| crystal | space group | functional | density of states at the Fermi energy including spin-orbit interaction [per eV per atom] |
|---|---|---|---|
| InPtTh | P-62m, hexagonal | r²SCAN | 0.40 |
| hafnium indium carbide MAX phase | - | r²SCAN | 0.23 |